First-principles data

At the HSE12s level, the (100) facet of YCo₂AlC (Cmcm, no. 63) (5.7 Å thick film) shows a vacuum work function of 4.18 eV. At the GGA-PBEsol level, the (100) facet of LuPb₂ (I4/mmm, no. 139) (9.6 Å thick film) shows a vacuum work function of 3.44 eV.